Calculated properties

crystal	space group	functional	excess enthalpy over a mechanical mixture of F4̄3m BN and F4̄3m GaN [meV atom⁻¹]
B1 Ga3 N4	P4̄3m, #215	TPSS	195.6